First-principles data

tetragonal Ni4BC [No. 97] | WC | electronic density of states near the Fermi level (within about 0.2 eV) 0.543 states/eV per atom
tetragonal KNi2PBr [No. 107], at 3 GPa | TPSS | electronic density of states near the Fermi level (within about 0.2 eV) 0.662 states/eV per atom
rhombohedral Ge2Si3 [No. 166], +4.5% biaxial strain in the (11-20) plane | DFT (PBE) | lattice constant c 50.46 Å | ρ_calc 3.278 g/cm³ | ⟨d_NN⟩ 2.447 Å | shortest bond length from Si to its first coordination sphere 2.425 Å | longest Si–neighbour distance in the first coordination sphere 2.515 Å | strain perpendicular to the (11-20) plane -1.712 %
In2Ga5As7 [Cm], Cm order with 33% unlike pairs | MS2 (remark: doubtful: it includes the strain energy of another functional's geometry) | ΔE relative to the Cm ordered structure (48% unlike pairs) 1.688 meV atom⁻¹